DFT results

Task: estimate the r2SCAN meta-GGA result for BiAuO3 (Pbcm) (at T = 300 K).
Answer: frequency at 50% cumulative lattice thermal conductivity for 100 nm grains 52 1/cm and frequency at 90% cumulative lattice thermal conductivity for 100 nm grains 307 1/cm